Simulation summary

formula & symmetry & case & functional & remark & result \\
\hline
Sc8CuC4 (scandium copper carbide) & P-1, No. 2 & Mg atom occupying a Sc lattice site (site 1 of 2), 1/16 substitution & GAM & - & substitution energy 0.77 eV \\
La6In2Au10Ag3Ga9 & P2, No. 3 & far configuration & GGA-PBEsol & - & DOS near EF (about ±0.4 eV) 0.536 states/eV per atom; pair interaction energy (negative = attractive) 0.147 eV \\
AgAuCdO4 (silver gold cadmium oxide) & P-1, No. 2 & - & HSE & - & mean bond length at the Au site for 4-fold coordination 1.986 Å \\
Mn2Ni2PdCu intermetallic & I4/mmm, No. 139 & - & N12 & doubtful: it includes the strain energy of another functional's geometry & mixing energy relative to Mn2Pd3Cu and Mn2Ni3Cu in the P4/mmm structure 32.89 meV atom⁻¹ \\
Ba2YSnO6 (barium yttrium tin oxide) & Fm-3m, No. 225 & F atom occupying an O lattice site, 1/18 substitution & HSE & - & substitution energy -4.36 eV \\
AlB2 & P6/mmm & (11-20) surface, 4.5 Å film & r2SCAN+D3(BJ) & - & DOS near EF (about ±0.2 eV) 0.298 states/eV per atom \\
CsK2OsO4 (cesium potassium osmium oxide) & I-4m2, No. 119 & (100) facet, 6.4 Å thick film & r²SCAN & - & E_surf 0.33 J m⁻² \\
MgLaSi2 & I41/amd & (110) surface, 7.6 Å film & mBEEF & - & calculated band gap Eg 0.00 eV \\